First-principles data

According to DFT-r2SCAN, Ca6S5Se in C2/m, no. 12 has a hole conductivity effective mass (directional harmonic mean) of 0.510 m_0.
At the DFT (LDA) level, LiBa2AgAs2 in P-6m2, no. 187 shows a hole conductivity effective mass (directional harmonic mean) of 0.087 m_0.
At the rVV10 level, CsLaTe2 in R3m, no. 160 shows a hole conductivity effective mass (directional harmonic mean) of 0.576 m_0.
At the MGGAC level, Sr2WMoO8 in I-4 shows a hole conductivity effective mass (directional harmonic mean) of 2.659 m_0.
According to r2SCAN-L, ordered In0.6Ga0.2Al0.2P in Cm, no. 8 has a hole conductivity effective mass (directional harmonic mean) of 0.240 m_0.
At the r2SCAN+D3(BJ) level, HfPt2Se6 in R-3, no. 148 shows a hole conductivity effective mass (directional harmonic mean) of 0.552 m_0.
At the DFT-HSE06 level, ordered ZnGe0.5Si0.5Sb0.5As1.5 in P1, no. 1 shows a hole conductivity effective mass (directional harmonic mean) of 0.151 m_0 and a Zn2GeSiAs4–Zn2GeSiSb4 mixing energy (I-4 endmembers as reference) of 17.96 meV/atom.
According to OFR2, Cs2SnH6 in P-3m1, no. 164 (remark: doubtful) has a hole conductivity effective mass (directional harmonic mean) of 1.084 m_0.
According to r2SCAN+D4, Cd6S4SeTe in P3m1 (remark: doubtful: the gap is so narrow that the bands may be inverted) has a hole conductivity effective mass (directional harmonic mean) of 0.283 m_0.
At the DFT-PBEsol level, ordered Cs0.5Rb0.5LiZnS2 in C2, no. 5 shows a hole conductivity effective mass (directional harmonic mean) of 0.681 m_0, a modulus of rigidity (Hill average) of 14.96 GPa, an E_Hill of 39.47 GPa, a largest normal-mode wavenumber at the simulation cell's Brillouin-zone center of 362.8 cm⁻¹, a RbLiZnS2–CsLiZnS2 mixing energy (C2/c endmembers as reference) of 3.019 meV/atom and a Hill-averaged Poisson ratio of 0.320.
According to DFT-PBEsol, ordered Sc0.2In0.8N in I-4m2, no. 119 (remark: doubtful: the gap is so narrow that the bands may be inverted) has a hole conductivity effective mass (directional harmonic mean) of 0.553 m_0.
According to SOGGA11, ordered Sr0.5Ca0.5O in I41/amd, no. 141 has a hole conductivity effective mass (directional harmonic mean) of 0.947 m_0, a modulus of rigidity (Hill average) of 52.67 GPa, an E_Hill of 128.0 GPa, an elastic constant C11 of 134.1 GPa and an elastic constant C12 of 42.13 GPa.
At the r2SCAN+SOC level, Al2Ga2As3Sb in Amm2 shows a hole conductivity effective mass (directional harmonic mean) of 0.160 m_0.
According to DFT (LDA), Rb2Sb2STeSe2 in P1 (remark: doubtful) has a hole conductivity effective mass (directional harmonic mean) of 1.996 m_0.
At the BEEF-vdW level, ordered Cu2HgSi0.5Ge0.5S4 in Pm, no. 6 shows a hole conductivity effective mass (directional harmonic mean) of 0.397 m_0.
According to DFT-r2SCAN, Mg4SnZnO6 in P-3m1, no. 164 has a hole conductivity effective mass (directional harmonic mean) of 1.143 m_0 and a median energy of optical excitations of 2.324 eV.
According to MS1, CuAu-ordered InCuS2 (remark: doubtful: the gap is so narrow that the bands may be inverted) has a hole conductivity effective mass (directional harmonic mean) of 0.192 m_0. Experiment gives InCuS2 (roquesite, I-42d) a hole mass of 1.3 m_e (Hall effect).
At the rSCAN level, CaInSnH in P3m1, no. 156 shows a hole conductivity effective mass (directional harmonic mean) of 0.113 m_0.
According to DFT-r2SCAN, Fr2Cs3HBr4 in Cm (remark: doubtful) has a hole conductivity effective mass (directional harmonic mean) of 2.836 m_0.
According to DFT-PBEsol, AuAlS2 in P42/m has a hole conductivity effective mass (directional harmonic mean) of 0.738 m_0, a modulus of rigidity (Hill average) of 8.00 GPa, an E_Hill of 19.86 GPa, an elastic constant C11 of 15.51 GPa and an elastic constant C12 of 3.48 GPa.
At the DFT-PBEsol level, CsCuTe in P-6m2, no. 187 shows a hole conductivity effective mass (directional harmonic mean) of 0.252 m_0, a modulus of rigidity (Hill average) of 18.46 GPa, an E_Hill of 46.49 GPa, an elastic constant C11 of 74.71 GPa and an elastic constant C12 of 30.98 GPa.
At the DFT-r2SCAN level, Be3ZnSe3Te in Pm shows a hole conductivity effective mass (directional harmonic mean) of 0.365 m_0.
At the DFT-r2SCAN level, Mg2LaTaSe6 in R-3 shows a hole conductivity effective mass (directional harmonic mean) of 0.280 m_0.
According to AM05, Y2Se3 in C2/c has a hole conductivity effective mass (directional harmonic mean) of 0.426 m_0.